Calculated properties

crystal, system, functional, result
[Co(C3H4N2)(OH)(H2O)4]+ in water, "octahedral, quartet, ligand bound by 1 ring N, protonated at ring N; ligand, in any protonation state: pyrazole", B3LYP-D4/C-PCM with no outer waters, Co–N_ring bond distance 2.116 Å; Co–O(hydroxide) bond distance 1.968 Å; shortest bond distance between cobalt and an aqua ligand 2.176 Å; max. cobalt–water bond length r(Co–O_w) 2.206 Å
[Co(C2H4N4)(H2O)5]²⁺ complex in water, "octahedral, quartet, ligand bound by 1 ring N, protonated at ring N; ligand, in any protonation state: 3-amino-1,2,4-triazole", B3LYP-D4/C-PCM with no outer waters, Co–N_ring bond distance 2.078 Å; shortest bond distance between cobalt and an aqua ligand 2.130 Å; max. cobalt–water bond length r(Co–O_w) 2.158 Å